kanonaite (MnAlSiO₅) by r2SCAN+U (remark: without LO-TO splitting) => maximum zone-center phonon frequency (no LO-TO splitting) 1053 cm-1